First-principles data

crystal  symmetry  theory  result
TlPb2TaSe5  No. 140  r2SCAN  mass density 7.66 g/cc; energy above the convex hull of competing phases 152 meV/atom; cohesive energy Ec 3.73 eV atom⁻¹
potassium hexachloromanganate(II) (K4MnCl6)  No. 229  r2SCAN+U+rVV10  V/N 31 Å³/atom